First-principles data

HSE predicts that MgCdAsCl (11-20) (#156) (film thickness 4.4 Å) has a CBM depth below vacuum of 3.71 eV.